Computed values

Ag2GeTe2Se (Cmc21) was studied in HSE06+D3, where its formation enthalpy equals -0.09 eV per atom.
orthorhombic Ca23PtHf4O32 (Cmmm) was studied in r2SCAN, where its formation enthalpy equals -3.23 eV per atom.